First-principles data

Q: What does DFT (r2SCAN) give for the (201) surface of Y2MgGa2 (P4/mbm)?
A: The specific surface energy is 1.14 J m⁻².